Calculated properties

| Compound | Space group | System | Functional | Remark | Result |
|---|---|---|---|---|---|
| Hf3ZrO8 | No. 2 | substitutional manganese impurity at the hafnium site (Mn_Hf), lattice site 2i, frac. coords [0.22, 0.21, 0.98] | r²SCAN with HSE06 band edges | further charges may be stable | emission linewidth at 300 K for electron capture by the 0 charge state 0.73 eV |
| gamma-GaSe | R3m | Se vacancy, site 3a at 0 0 0.48 | r²SCAN+rVV10 with HSE06 band edges | further charges may be stable | photoluminescence linewidth at 300 K for recombination of a valence-band hole with the defect in charge state -1 0.34 eV |
| cadmium telluromolybdate | No. 113 | interstitial oxygen (O_i) | r²SCAN+rVV10 with HSE06 band edges | - | emission linewidth at 300 K for electron capture by the -1 charge state 0.81 eV |
| epsilon-Ag2V4O11 | C2/m | interstitial V | r²SCAN with HSE06 band edges | further charges may be stable | photoluminescence linewidth at 300 K for recombination of a valence-band hole with the defect in charge state +4 0.54 eV |
| indium niobate | No. 12 | missing oxygen atom (v_O), lattice site 4i, frac. coords [0.13, 0, 0.99] | r²SCAN with HSE06 band edges | - | photoluminescence linewidth at 300 K for recombination of a valence-band hole with the defect in charge state 0 0.67 eV |
| CaBi2HfO6 | No. 146 | substitutional niobium impurity at the hafnium site (Nb_Hf) | r²SCAN with HSE06 band edges | - | photoluminescence linewidth at 300 K for recombination of a valence-band hole with the defect in charge state 0 0.71 eV |
| anatase (titanium dioxide) | - | interstitial iron (Fe_i) | r²SCAN with HSE06 band edges | further charges may be stable | photoluminescence linewidth at 300 K for recombination of a valence-band hole with the defect in charge state +3 0.67 eV |
| ZrGe2O6 | No. 15 | substitutional antimony impurity at the germanium site (Sb_Ge) | r²SCAN with HSE06 band edges | - | emission linewidth at 300 K for electron capture by the 0 charge state 0.86 eV |